Calculated properties

| Formula | Symmetry | Case | Functional | Result |
|---|---|---|---|---|
| Hg2STe | I-42d | (110) surface, 4.4 Å film | PET-MAD-S 1.6 (machine-learned potential) | surface energy per unit area 0.2 J/m2 |
| monoclinic BiMg2Ba2AsH2 | No. 11 | - | DFT (r2SCAN) | mass density 5.068 g/cc; average nearest-neighbor distance ⟨d_NN⟩ 2.694 angstrom; lattice parameter a 9.139 angstrom; b lattice parameter 4.564 angstrom; lattice parameter c 9.571 angstrom; lattice parameter β (conventional cell) 90.16 degrees |
| CsCl-type RhIn | Pm-3m | Bi substituting for Rh, 1 in 16 | DFT (r2SCAN) | lattice parameter a 3.243 angstrom; mean dopant-site bond length (CN = 8) 2.964 angstrom; change in average atomic volume 3.719 % |
| tetragonal Ti8CN3 | No. 115 | neutral Ti monovacancy (V_Ti) (site 1 of 4), 24-atom host supercell | DFT (PBEsol) | electronic density of states near the Fermi level (within about 0.4 eV) 0.670 states/eV per atom |